Simulation summary

Calculations on CdHg4S5 (Imm2) with r2SCAN yield a compression modulus of 59 GPa. Calculations on GeRu (Pm-3m) (cell parameters taken from RuSi) with LDA yield a compression modulus of 371 GPa.